Compound & System & Theory & Remark & Quadrupolar coupling constant of ⁹¹Zr [MHz] \\
\hline
m-ZrO2 & defect pair of an Al-on-Zr substitution and a Cl-on-O substitution, charge -1, spin 1/2, on the O site with 3 Zr at a mean 2.09 Å, about C1 symmetry, nucleus: Zr with 7 O at 2.03 to 2.33 Å, 3.96 Å from the atom with the most spin & r2SCAN on HSE06 geometries & not checked against measurements & -31.8 \\